Simulation summary

SiO$_2$(101) (α-cristobalite, 4.9 single silanols/nm²), band of the antisymmetric C-H stretch of CH3 bonded to C (one mode per cell) at the reacting site after the step Hf-O-H* + ZnEt2 → Hf-O-ZnEt* + C2H6 (earlier: HfCl4 binds at O-H and loses Cl as HCl, then H2O replaces the grafted group's Cl with OH, releasing HCl (three times)), cell area 1.6 nm²; rev-vdW-DF2 (remark: such values missed their lab check in r2SCAN+rVV10; the product may have lower forms); vibrational frequency in the harmonic approximation 3007 cm⁻¹